DFT results

hexagonal ScBC(0001) surface [P63/mmc, no. 194] / r2SCAN / surface energy σ 2.35 J/m²
monoclinic Y2MoO6 [C2/c, no. 15] / derived from the study of a defect (r2SCAN, against HSE06's band edges), and from the study of self-trapping (r2SCAN, with the carrier's self-interaction removed) / energy change on substituting a proton for a hole -1.07 eV
monoclinic K4(CO3)2·3H2O [C2/c, no. 15] / r2SCAN / magnetization M 0.00 μB/atom
monoclinic RhSi (rhodium silicide) [P21/c, no. 14] / r2SCAN / volumetric mass density 8.24 g/cm^3 / energy relative to the most stable decomposition products 25 meV per atom / cohesive energy 5.86 eV atom⁻¹ / electronic density of states at the Fermi level N(EF) 0.07 per eV per atom; vs experiment: RhSi (B20, P213): density 8.5 g/cm³ (X-ray density)
δ-dinickel silicide / r2SCAN / E_form -0.53 eV atom⁻¹; vs experiment: formation enthalpy -0.455 eV/atom (anti-PbCl2 type, low-temperature form, 298 K)
monoclinic ordered CuBSe1.5S0.5 [C2, no. 5] / r2SCAN, averaged at 300 K, over all directions / average hole effective mass 0.48 mₑ
trigonal CaLaNi2Si2(01-12) surface [P-3m1, no. 164] / r2SCAN / r²SCAN adsorption energy E_ads of molecularly adsorbed NH3 -0.79 eV
orthorhombic Cu2SnSeS2 [Imm2, no. 44] / r2SCAN+rVV10 / magnetization M 0.00 μB/atom